Computed values

* CsAgPaTe3 [#11]: r²SCAN+rVV10 shifted to the HSE06 gap refractive index at 589 nm in a direction 28° from the a axis 2.57, refractive index at 589 nm for light polarized at 4° to b 2.81, n at 589 nm along the indicatrix axis 49° from the crystallographic c axis 2.92
* Ca2Fe2Ge2N [#12]: r2SCAN minimum Fe–N interatomic distance 1.81 Å, minimum Fe–Ge interatomic distance 2.43 Å, minimum Ca–N interatomic distance 2.59 Å